HSE06 (partly with r2SCAN force constants) + T-matrix and Boltzmann transport predicts that Be on C's site in C (Fd-3m) (charge +1, 3 unpaired electrons, no free-carrier scattering, 1e20 defects/cm³) (remark: the same calculation in r2SCAN missed its lab check on dopants that give free carriers; leaves out scattering by the defect's spin or reorientation; from a small supercell, whose images affect the defect strongly) has a phonon thermal conductivity at 200 K of 2030 W m-1 K-1, a phonon thermal conductivity at 400 K of 716 W m-1 K-1 and a phonon thermal conductivity at 600 K of 540 W m-1 K-1. r2SCAN molecular dynamics gives a recoiling O atom in InGaZnO₄ (layered, Ga/Zn-ordered structure, axes b < a < c, bonded to 3 In and 1 Zn, 182-atom cell at 0 K, kicked about 3° off [010], 43° from pointing at a bonded neighbour, on a line that passes 0.2 Å from the O atom 3.3 Å ahead, one trajectory after a recoil of 14.3 eV) (remark: may be off, as a trajectory didn't conserve energy well; may depend on the k-points and the cell's size) a potential energy increase ΔU with respect to the ideal lattice after 313.12 fs of 8.79 eV and a potential energy increase ΔU with respect to the ideal lattice after 470.62 fs of 8.18 eV. HSE06 on r2SCAN geometries predicts that an O atom (bonded to 1 Ga and 2 Zn; 2.68 Å from the defect) at interstitial H (charge -1; as H on metal; nearest metals Ga at 1.6 Å, Zn at 1.7 Å, Zn at 2.7 Å, Ga at 2.7 Å and Ga at 3.2 Å) in amorphous gallium-zinc oxide (1:1 Ga:Zn) (remark: such values missed their lab check; a learned potential made the glass; usually not the lowest form at this charge; includes a lasting rearrangement of the glass) has a ¹⁷O quadrupolar coupling constant C_Q of 4.56 MHz. RPBE//rev-vdW-DF2 gives the reaction Al(CH3CH(CH2)CH3)3* → Al(CH3CH(CH2)CH3)2* + CH3CH(CH2)CH3* on Al-terminated RuAl(100) precovered with 1.9 tmm per nm² (1.61 nm² cell, tmm: trimethylenemethane) (remark: the reactant is unbound in this method, so this means little) a forward barrier E_a,fwd, referenced to the adsorbed reactant of 1.60 eV. r2SCAN on HSE06 geometries predicts that Ca on Al's site next to Mg on Al's site in wurtzite AlN (P63mc) (charge +1, spin 3/2, about Cs symmetry, nucleus: N with 3 Al at 1.90 to 1.95 Å and 1 Ca at 2.23 Å, 3.76 Å from the atom with the most spin, mean of 2 alike) (remark: a state with opposed spins is lower; the ground state is unsure) has a ¹⁴N quadrupole coupling constant e²qQ/h of 4.65 MHz and a N↑ − N↓ in the atom's Voronoi cell of 0.680 electrons. r2SCAN-D4//rev-vdW-DF2 gives solid Cr(C6H5F)(CO)3 (C6H5F has SMILES Fc1ccccc1) (molecular crystal, space group P21/c, 4 formula units per primitive cell) (remark: the same calculation in rev-vdW-DF2 missed its lab check on differences between like compounds; melting and decomposition are ignored; this method overstates metal-organics' vapor pressures, on average over tenfold) a log₁₀[p_vap(25 °C)/Pa] of -0.3, a log₁₀[p_vap(75 °C)/Pa] of 2.0, a log₁₀[p_vap(125 °C)/Pa] of 3.8 and a solid–vapour equilibrium temperature at 1 Torr of 351 K. HSE06 hybrid DFT gives yttrium-site calcium adjacent to yttrium-site calcium in cubic Y₂O₃ (ground-state configuration in each charge state) (remark: the pair may not be bound; not checked against measurements) a minimum principal component of the elastic dipole tensor, charge state -2, Fermi level at the valence band maximum (positive for expansion) of 6.4 eV, a second-largest principal value of the elastic dipole tensor P_ij at q = -2 with the Fermi level at the valence band edge (positive sign for expansion) of 6.6 eV and a largest principal value of the elastic dipole tensor in charge state -2 with the Fermi level at the VBM (positive for lattice expansion) of 7.6 eV. ωB97M-V//r2SCAN+rVV10 predicts that the reaction O-H* + SiH3(NiPr2) → O-SiH3* + HNiPr2 (first ligand exchange) on GaN(0001) with a 3:1 OH:H₂O termination of the top-layer Ga atoms (surface cell area 1.05 nm²) (remark: not checked against measurements; other bonds change too; the polar slab has an unscreened field) has an overall reaction energy, from separated reactants to separated products of -0.58 eV, a product-complex energy relative to the separated reactants (products adsorbed, not yet desorbed) of -1.09 eV and a product desorption energy of 0.51 eV. PBEsol at r2SCAN's lattice predicts that interstitial phosphorus in cubic InP (F-43m) (+3 charge state, T_d symmetry) (remark: further local modes may be missing; may depend on the cell's size and k-points) has an average P–P bond length over 4 bonds to the defect P of 2.380 Å. HSE06 hybrid DFT predicts that a missing aluminum atom adjacent to oxygen-site nitrogen in theta-Al₂O₃ (charge +1, spin 1/2, on the Al site with 4 O at a mean 1.77 Å and the O site with 3 Al at a mean 1.83 Å, about C1 symmetry, nucleus: O with 3 Al at 1.74 to 1.90 Å, 2.63 Å from the atom with the most spin) has a N_p↑ − N_p↓ in the atom's PAW sphere of 0.013 electrons. r2SCAN+rVV10 with HSE06 band edges gives Bi on Ge's site in cristobalite-like GeSe2 (I-42d) (remark: a charge may not be stable; this method missed its lab check on levels) a no-phonon line energy for electron trapping by the defect in charge state 0 of 1.52 eV, a relaxation energy for electron capture in charge state 0 of 0.44 eV, an average phonon energy for electron capture in charge state 0 of 16 meV, a lower limit of the Huang-Rhys parameter for electron capture at q = 0 of 26.4, a classical barrier for nonradiative electron capture in the 0 charge state of 0.68 eV and a luminescence band width at 300 K for capture of an electron by the defect with charge 0 of 0.36 eV. GGA-PBEsol predicts that the band of the Ge-H stretch of GeH bonded to three Si (one mode per cell) at the reacting site after the step NH3(g) → NH2* + H* (at neighbouring atoms of two dimers in one row (bare Ge and bare Ge)) on bare Si(001)-2×1 (2.4 nm² supercell) (remark: not checked against measurements; the product may have lower forms) has an IR intensity per cell with the field normal to the surface of 13 km/mol. RPBE//rev-vdW-DF2 predicts that the reaction Ir(hfac)(CO)2* → Ir(hfac)(CO)* + CO* on Ir(211) precovered with 7.7 NH per nm² (1.82 nm² cell, hfac: hexafluoroacetylacetonate) (remark: an adsorbed state may be short-lived; it may split as it lands; the reactant is unbound in this method, so this means little; the top lies below the separated reactants or products) has a forward barrier E_a,fwd, referenced to the adsorbed reactant of -0.21 eV. LAK on r2SCAN geometries gives an O atom (bonded to 2 In and 2 Zn at 1.92 to 2.54 Å) in amorphous InGaZnO_x (In/Ga/Zn molar ratio 2/1/3) (melt-quench model no. 4, without defects) (remark: such values missed their lab check; a learned potential made the glass) a ¹⁷O quadrupolar coupling constant C_Q of 2.00 MHz. rev-vdW-DF2 predicts that the reaction Rh(EtCp)(chd)* → Rh(cyclo[C(CHCH3)CHCHCHCH])(chd)* + H* on Rh(100) (chd: 1,3-cyclohexadiene) (remark: this method missed its lab check) has a forward barrier E_a,fwd, referenced to the adsorbed reactant of 0.27 eV and a TS energy vs. gas-phase reactant of -1.59 eV. r2SCAN+rVV10 predicts that the band of the Hf-O stretch of OH bonded to Hf (the highest in wavenumber of 3 such; one mode per cell) at the reacting site after the step O-Hf(C5H5)(OH)2* + H2O → O-Hf(OH)3* + CpH (earlier: HfCp(NMe2)3 binds at O-H and loses NMe2 as HNMe2, then H2O replaces the grafted group's NMe2 with OH, releasing HNMe2 (twice)) on α-cristobalite SiO₂(101) with a single-silanol density of 4.9 nm⁻² (1.6 nm² supercell) (remark: the product may have lower forms; less sure, as it couples to atoms that were held) has a portion of the band attributable to the stated motion of 79 %. HSE06 on r2SCAN geometries predicts that an O atom (bonded to 1 In, 1 Ga and 2 Zn; 2.91 Å from the defect) at an O vacancy (charge +2; the missing O was bonded to 1 In, 2 Ga and 1 Zn; nearest metals In at 2.1 Å, Zn at 2.3 Å, Ga at 2.4 Å, Ga at 2.4 Å and In at 2.8 Å) in amorphous InGaZnO_x (In/Ga/Zn molar ratio 1/3/2) (remark: such values missed their lab check; a learned potential made the glass) has a ¹⁷O quadrupolar coupling constant C_Q of 2.45 MHz. DD-r2SCAN predicts that a missing gallium atom adjacent to gallium-site zirconium in beta-Ga₂O₃ (C2/m) (ground-state configuration in each charge state) (remark: the supercell may bias an open shell's anisotropy; not checked against measurements) has a minimum principal component of the elastic dipole tensor for q = 0 (positive = expansive) of 2.0 eV, an intermediate principal elastic dipole component, charge 0 (sign convention: positive = expansive) of 4.3 eV and a highest principal component of the elastic dipole tensor, P_max (charge state 0, positive for expansion of the host) of 12.1 eV. optB88-vdW//rev-vdW-DF2 predicts that the reaction Al(C₂H₅)₃* → Al(C₂H₅)₂* + C₂H₅* on Al/Rh-terminated RhAl(110) precovered with 3.0 PF₃ per nm² (1.01 nm² surface supercell) (remark: the same calculation in rev-vdW-DF2 missed its lab check on clean surfaces' barriers; a bond is so stretched that an adsorbate may be little more than its pieces; the layer rearranges into a higher form than its reference, and a lower one may exist; an adsorbed state may be short-lived; it may split as it lands) has a forward barrier E_a,fwd, referenced to the adsorbed reactant of 0.26 eV. RPBE//rev-vdW-DF2 predicts that (CH₃)₃CNH₂* on Mo(110) at an acac precoverage of 2.3 nm⁻² (1.75 nm² cell, acac: acetylacetonate) (remark: the same calculation in rev-vdW-DF2 missed its lab check on clean surfaces; the layer has a lower arrangement that the search missed; the clean surface's cell may differ in width) has a coverage-induced change in adsorption energy from the clean surface (positive if weaker) of 1.05 eV. HSE06 on r2SCAN geometries predicts that heavily Si-doped InAlP₂ (P-4m2) with 6.25% substitution on the In sublattice (6.8×10²⁰ cm⁻³) (ordered alloy, periodic dopants in charge state q = 0, undoped lattice parameters from r2SCAN, w/o SOC) (remark: not checked against measurements; the sampled k-points may miss some valleys) has an E_F − E_C of 0.256 eV. r2SCAN on HSE06 geometries predicts that oxygen-site sulfur in monoclinic ZrO₂ (charge +1, spin 1/2, on the O site with 3 Zr at a mean 2.09 Å, about C1 symmetry, nucleus: Zr with 6 O at 2.06 to 2.27 Å and 1 S at 2.45 Å, 2.45 Å from the atom with the most spin) (remark: this charge is never the stable one; the isotropic part lacks core polarization; in a test radical the isotropic part was over 25% off the all-electron value) has a Zr-91 spin-dipolar hyperfine constant A_dip (A∥ = A_iso + 2A_dip) of -3.15 MHz. r2SCAN ΔSCF on r2SCAN+rVV10 geometries predicts that a surface O atom (bonded to 2 Hf; accepting an H bond from N; 0.9 Å below the adsorbate-free surface's top heavy atom) beside reacted Sn(NMe2)4 (turned into C8H25N4Sn (with H from the slab, on Hf and N)) on aminated monoclinic HfO₂(001) (bridging NH₂: 3.8 nm⁻², bridging OH: 3.8 nm⁻²) (surface coverage 0.95 nm⁻²) (remark: its lab check passed, but had no case like this; the surface is metastable, as it has a lower form; other products may be lower) has an O 1s binding energy (referenced to the vacuum level of the adsorbate-free surface, calibrated to one measured line) of 533.93 eV, an O 1s relative binding energy (substrate line set to zero) of -0.78 eV, an initial-state component of the O 1s binding energy shift with respect to the substrate line of -0.69 eV and a ΔBE_final(O 1s) vs. substrate peak of -0.09 eV. rev-vdW-DF2 gives Si-terminated hexagonal MoSi₂(10-11) with one Mo atom 1.2 Å below the surface replaced by Ni a height of the nickel atom over the uppermost atoms of the pristine surface of -1.46 Å, a displacement Δr of Ni from its nominal lattice site of 0.33 Å, a shortest Ni–Si distance of 2.34 Å, a Bader net atomic charge Q(Ni) of -0.41 e and a maximum host-atom displacement Δr_max of 0.86 Å. r2SCAN+rVV10//rev-vdW-DF2 gives the reaction HCl* → Cl* + H* on Al-terminated Ni2Al3(10-11) (remark: not checked against measurements) an energy change of the surface reaction, each species adsorbed on its own of -2.38 eV. r2SCAN-D4/SMD//B3LYP-D4 predicts that the aqueous cleavage of the Ta-O bond of TaO(OH)2-OTaO(OH)2 (a cluster model of Ta2O5) by HF (2 further explicit waters, etchant at 1 mol/L, a path on which the metal first binds the new group) (remark: this method missed its lab check; the vibrations don't confirm a saddle; includes the metal's uptake of water; the metal may hold too few waters; forms with a further bridge, which can be much lower, were left out) has a free energy of the second transition state (Ta–O bond breaking) relative to the isolated reactants at 25 °C of -34.0 kJ mol⁻¹. HSE06 hybrid DFT predicts that silicon-site vanadium adjacent to silicon-site scandium in 4H-SiC (ground-state configuration in each charge state) (remark: not checked against measurements) has a change in defect formation energy at -1.5% volumetric strain under hydrostatic deformation, charge state +1, Fermi level at the VBM of 237 meV, a change in defect formation energy at +1.5% volumetric strain under hydrostatic deformation, charge state +1, Fermi level at the VBM of -233 meV, a strain-induced shift in formation energy under -2% in-plane biaxial strain on (001), q = +1, E_F = E_VBM of 716 meV, a strain-induced shift in formation energy for the lowest-energy defect orientation, uniaxial stress along [100], -1% strain, q = +1, E_F = E_VBM of 178 meV and a strain-induced shift in formation energy for the lowest-energy defect orientation, uniaxial stress along [100], +1% strain, q = +1, E_F = E_VBM of -123 meV. ωB97M-V/SMD//B3LYP-D4 predicts that the second intermediate in the aqueous cleavage of the Si-Si bond of SiH2-Si on an edge of a ten-atom cage cut from silicon and capped with H, as on a (100) face (a cluster model of silicon) by F⁻ with NH4⁺ (3 further explicit waters, etchant at 1 mol/L, its parts already together, associative path; at this point: with the bond broken and a new group on the center) has a Wiberg index of the scissile Si–Si bond to the leaving group of 0.05, a central Si atomic charge (IAO) of 0.88 e, an IAO atomic charge on the departing Si atom of -0.33 e and a Wiberg bond order of the new Si–F bond of 0.56. r2SCAN meta-GGA gives germanium-site cadmium in rutile GeO₂ (charge state -2) (remark: such values missed their lab check) an O 1s BE(defective) − BE(pristine), initial state only, 4-atom mean for the lower-valued of 2 kinds of site at 2.1 Å from the defect centre of -1.85 eV, an average initial-state O 1s core-level shift (CLS, binding-energy scale) from pristine bulk for 2 atoms in the shell 2.1 Å from the defect center, higher in value of the shell's 2 environments of -1.45 eV, an initial-state contribution to the Ge 2p XPS binding-energy shift from the pristine crystal, averaged over 2 atoms 2.9 Å from the defect centre of -0.99 eV, an initial-state contribution to the O 1s XPS binding-energy shift from the pristine crystal, averaged over 4 atoms 3.3 Å from the defect centre of -0.50 eV and an initial-state contribution to the Ge 2p XPS binding-energy shift from the pristine crystal, averaged over 3 atoms 3.4 Å from the defect centre of -0.68 eV. harmonic transition-state theory on r2SCAN+rVV10//rev-vdW-DF2 predicts that MoOCl₄* + Si* → MoOCl₃* + SiCl* on Si-terminated Mo₃Si(110) with a Si precoverage of 8.9 per nm² (1.35 nm² surface supercell) (remark: the same calculation in rev-vdW-DF2 missed its lab check on clean surfaces' barriers; an adsorbed state may be short-lived; it may split as it lands; only an estimate, as no saddle converged; may be too fast, as any rise to the separated fragments isn't counted) has a log10(k_f/s⁻¹) at 200 °C, per site at unit coverages of 11.2, a log10(k_f/s⁻¹) at 300 °C, per site at unit coverages of 11.5 and a log10(k_f/s⁻¹) at 400 °C, per site at unit coverages of 11.8. RPBE//rev-vdW-DF2 predicts that the cleavage of CH₃CO* into CH₃C* and O* on Al/Cu-terminated η2-CuAl(001) (setting with b shortest and a longest) has a forward barrier E_a,fwd, referenced to the adsorbed reactant of 0.98 eV. transition-state theory on HSE06-D3(BJ)//r2SCAN+rVV10 with a ωB97M-V cluster correction predicts that the reaction N-SiH2Me* + NH3 → N-SiHMe(NH2)* + H2 (co-reactant's ligand exchange; following N-H* + SiH3Me → N-SiH2Me* + H2; the grafted Si is bonded to one NH of the surface) on β-Si₃N₄(0001) surface with 6.0 NH₂/nm² and 6.0 NH/nm² (1.50 nm² surface cell) (remark: r2SCAN+rVV10 missed its lab check on barriers) has a base-10 logarithm of the forward reaction rate constant (s⁻¹) from the adsorbed complex at 300 °C of -2.9 and a base-10 logarithm of the forward reaction rate constant (s⁻¹) from the adsorbed complex at 400 °C of -0.8.